Simulation summary

La$_{2}$C$_{2}$O [C2/c, No. 15], (010) surface plane, film thickness 8.6 Å by HSE12s => work function 1.88 eV
Au$_{2}$GeBi$_{2}$ [P$\bar{1}$, No. 2], (010) surface plane, film thickness 12.0 Å by HLE17 => work function 4.76 eV
Ta$_{2}$Hf$_{3}$S$_{2}$Se$_{8}$ [Cm, No. 8], freestanding sheet, 2 ML by DFT-LDA => work function 5.48 eV
SnZnCo [Ama2, No. 40], (100) surface plane, film thickness 10.3 Å by GGA-PBEsol => work function 4.55 eV